{"compound": "trigonal ScInPbCl6", "space_group": "P312", "system": "constrained to the ScInPbBr6 lattice", "method": "DFT-PBEsol", "nearest-neighbor distance averaged over all atoms [Å]": 2.655, "mean Cl-site bond distance (CN = 3) [Å]": 2.933}